{"compound": "MgBeSn2As4", "space_group": "I-4", "method": "r2SCAN+rVV10", "elastic modulus c16 [GPa]": -1.0}
{"compound": "ZrV4Mo5", "space_group": "P4/mmm", "method": "r2SCAN", "elastic modulus c11 [GPa]": 335, "elastic modulus c12 [GPa]": 158, "elastic modulus c13 [GPa]": 147, "elastic modulus c33 [GPa]": 317, "elastic modulus c44 [GPa]": 26.1, "elastic modulus c66 [GPa]": 20.3}
{"compound": "Ag2MnTeO6", "space_group": "R3", "method": "r2SCAN+U", "elastic modulus c11 [GPa]": 211, "elastic modulus c12 [GPa]": 102, "elastic modulus c13 [GPa]": 73.8, "elastic modulus c33 [GPa]": 144, "elastic modulus c44 [GPa]": 1.1, "elastic modulus c14 [GPa]": 6.0}
{"compound": "AgTi4S8", "space_group": "C2/m", "method": "r2SCAN", "elastic modulus c46 [GPa]": -1.1}
{"compound": "LiAl(NH2)4 (lithium tetraamidoaluminate)", "space_group": "P2_1/c", "method": "r2SCAN+rVV10", "elastic modulus c44 [GPa]": 14.0, "elastic modulus c55 [GPa]": 13.5, "elastic modulus c66 [GPa]": 11.7, "elastic modulus c15 [GPa]": 1.0, "elastic modulus c25 [GPa]": 1.3, "elastic modulus c35 [GPa]": -0.8}
{"compound": "Ni2Ga2Sn", "space_group": "P-3m1", "method": "r2SCAN", "elastic modulus c11 [GPa]": 181, "elastic modulus c12 [GPa]": 93.8, "elastic modulus c13 [GPa]": 79.1, "elastic modulus c33 [GPa]": 258, "elastic modulus c44 [GPa]": 52.7, "elastic modulus c14 [GPa]": 6.5}
{"compound": "CsSb(SO4)2", "space_group": "P2_12_12_1", "method": "r2SCAN", "elastic modulus c44 [GPa]": 13.0, "elastic modulus c55 [GPa]": 14.3, "elastic modulus c66 [GPa]": 15.9}
{"compound": "Hf2Pd3Cu2", "space_group": "C2/m", "method": "r2SCAN", "elastic modulus c11 [GPa]": 273, "elastic modulus c12 [GPa]": 130, "elastic modulus c13 [GPa]": 116, "elastic modulus c22 [GPa]": 223, "elastic modulus c23 [GPa]": 164, "elastic modulus c33 [GPa]": 209}
{"compound": "Ag2Zn9Al", "space_group": "P4/mmm", "method": "r2SCAN", "remark": "elastically unstable", "elastic modulus c11 [GPa]": 125, "elastic modulus c12 [GPa]": 81.7, "elastic modulus c13 [GPa]": 70.4, "elastic modulus c33 [GPa]": 138, "elastic modulus c44 [GPa]": -9.0, "elastic modulus c66 [GPa]": 7.7}
{"compound": "CuMoC2O4NH5", "space_group": "P-1", "method": "r2SCAN", "elastic modulus c11 [GPa]": 41.7, "elastic modulus c12 [GPa]": 24.3, "elastic modulus c13 [GPa]": 18.5, "elastic modulus c22 [GPa]": 78.5, "elastic modulus c23 [GPa]": 32.2, "elastic modulus c33 [GPa]": 81.9}
{"compound": "C18H20N2O4S2", "space_group": "P-1", "method": "r2SCAN+rVV10", "elastic modulus c24 [GPa]": -19.0, "elastic modulus c25 [GPa]": -8.3, "elastic modulus c26 [GPa]": 14.9, "elastic modulus c34 [GPa]": -5.3, "elastic modulus c35 [GPa]": -2.1, "elastic modulus c36 [GPa]": 3.9}
{"compound": "YPdP", "space_group": "Pnma", "method": "r2SCAN", "elastic modulus c44 [GPa]": 74.1, "elastic modulus c55 [GPa]": 60.0, "elastic modulus c66 [GPa]": 75.9}
{"compound": "TaPd4Cu3", "space_group": "I4/mmm", "method": "r2SCAN", "elastic modulus c11 [GPa]": 246, "elastic modulus c12 [GPa]": 155, "elastic modulus c13 [GPa]": 158, "elastic modulus c33 [GPa]": 224, "elastic modulus c44 [GPa]": 88.6, "elastic modulus c66 [GPa]": 98.6}
{"compound": "C11H11AgN2O3S", "space_group": "P-1", "method": "r2SCAN+rVV10", "elastic modulus c11 [GPa]": 81.2, "elastic modulus c12 [GPa]": 10.6, "elastic modulus c13 [GPa]": 12.6, "elastic modulus c22 [GPa]": 18.9, "elastic modulus c23 [GPa]": 16.0, "elastic modulus c33 [GPa]": 19.0}
{"compound": "Ba2Sr2La2Cu6O13", "space_group": "Fmm2", "method": "r2SCAN", "elastic modulus c44 [GPa]": 38.3, "elastic modulus c55 [GPa]": 26.4, "elastic modulus c66 [GPa]": 71.5}
{"compound": "Er2MnC4", "space_group": "P-1", "method": "r2SCAN", "elastic modulus c44 [GPa]": 74.2, "elastic modulus c55 [GPa]": 61.0, "elastic modulus c66 [GPa]": 58.0, "elastic modulus c14 [GPa]": 8.6, "elastic modulus c15 [GPa]": -2.2, "elastic modulus c16 [GPa]": 9.1}